Simulation summary

At the r²SCAN level, Zn2ZrF8 [#12] shows an upper limit of the phonon spectrum of 635 cm^-1, a highest zone-centre LO frequency of 635 cm^-1, an average phonon frequency of 263 cm^-1, a θD (from mean phonon frequency) of 504 K, a largest phonon band gap of 52 cm^-1 and a zero-point energy of 48.9 meV atom⁻¹.
According to r²SCAN, Ni5Ir [#189] has an upper limit of the phonon spectrum of 286 cm^-1, an average phonon frequency of 188 cm^-1, a θD (from mean phonon frequency) of 361 K, a largest phonon band gap of 0 cm^-1, a zero-point energy of 35.0 meV atom⁻¹ and a specific heat at constant volume at 298 K of 0.286 J/(g K).
At the r²SCAN level, Y5Ge3 [#193] shows an upper limit of the phonon spectrum of 215 cm^-1, an average phonon frequency of 135 cm^-1, a θD (from mean phonon frequency) of 260 K, a largest phonon band gap of 0 cm^-1, a zero-point energy of 25.2 meV atom⁻¹ and a specific heat at constant volume at 298 K of 0.290 J/(g K). Experiment gives it a Debye temperature of 175 K (characteristic temperature).
According to r2SCAN+rVV10, RbCaSb [P4/nmm] has an upper limit of the phonon spectrum of 234 cm^-1, an average phonon frequency of 105 cm^-1, a θD (from mean phonon frequency) of 201 K, a largest phonon band gap of 21 cm^-1, a zero-point energy of 19.5 meV atom⁻¹ and a specific heat at constant volume at 298 K of 0.294 J/(g K).
At the r²SCAN level, calcium thiosilicate (Ca2SiS4) [#62] shows an upper limit of the phonon spectrum of 575 cm^-1, a highest zone-centre LO frequency of 575 cm^-1, an average phonon frequency of 243 cm^-1, a θD (from mean phonon frequency) of 465 K, a largest phonon band gap of 87 cm^-1 and a zero-point energy of 45.1 meV atom⁻¹.
At the r2SCAN+U level, MnPtTeO6 [#163] shows an upper limit of the phonon spectrum of 676 cm^-1, an average phonon frequency of 390 cm^-1, a θD (from mean phonon frequency) of 748 K, a largest phonon band gap of 120 cm^-1, a zero-point energy of 72.5 meV atom⁻¹ and a specific heat at constant volume at 298 K of 0.346 J/(g K).
At the r²SCAN level, RbScHBP2O9 [P-1] shows an upper limit of the phonon spectrum of 3712 cm^-1, a highest zone-centre LO frequency of 3712 cm^-1, an average phonon frequency of 597 cm^-1, a θD (from mean phonon frequency) of 1145 K, a largest phonon band gap of 2424 cm^-1 and a zero-point energy of 111.0 meV atom⁻¹.
According to r2SCAN+U, CaCu3Co4O12 [#204] (remark: may be too low, without LO-TO splitting) has an upper limit of the phonon spectrum of 701 cm^-1.
At the r²SCAN level, NaCl-type neodymium(III) nitride (remark: has imaginary modes; may be too low, without LO-TO splitting) shows an upper limit of the phonon spectrum of 540 cm^-1.
At the r2SCAN+rVV10 level, YAgTe2 [#156] shows an upper limit of the phonon spectrum of 195 cm^-1, a highest zone-centre LO frequency of 195 cm^-1, an average phonon frequency of 101 cm^-1, a θD (from mean phonon frequency) of 194 K, a largest phonon band gap of 0 cm^-1 and a zero-point energy of 18.8 meV atom⁻¹.
At the r2SCAN+rVV10 level, BiAlSeCl4 [I-4] shows an upper limit of the phonon spectrum of 531 cm^-1 and a highest zone-centre LO frequency of 531 cm^-1.
At the r²SCAN level, CCOC (Ca2CuO2Cl2) [#139] shows an upper limit of the phonon spectrum of 669 cm^-1, a highest zone-centre LO frequency of 669 cm^-1, an average phonon frequency of 235 cm^-1, a θD (from mean phonon frequency) of 451 K, a largest phonon band gap of 17 cm^-1 and a zero-point energy of 43.7 meV atom⁻¹.